First-principles data

r2SCAN predicts that Ga4Ni3 [#123] has a theoretical density of 8.22 g/cc, an energy relative to competing phases of 70 meV atom⁻¹, an energy of cohesion of 3.97 eV atom⁻¹ and a total density of states (TDOS) at EF of 0.42 per eV per atom.
r2SCAN+rVV10 gives ClLaS [#166] a theoretical density of 4.27 g/cc and an energy of cohesion of 5.54 eV atom⁻¹. In the lab, ClLaS (orthorhombic, α-CeSI type, Pbca) shows a density of 4.16 g/cm³ (X-ray density, X-ray powder diffraction).
r2SCAN+rVV10 gives CsGe3Pt [#107] a theoretical density of 8.03 g/cc, an energy relative to competing phases of 174 meV atom⁻¹, an energy of cohesion of 3.98 eV atom⁻¹ and a total density of states (TDOS) at EF of 0.49 per eV per atom.
r2SCAN predicts that Be12Hf5La2 [#166] has a theoretical density of 7.51 g/cc, an energy relative to competing phases of 55 meV atom⁻¹, an energy of cohesion of 4.62 eV atom⁻¹ and a total density of states (TDOS) at EF of 0.46 per eV per atom.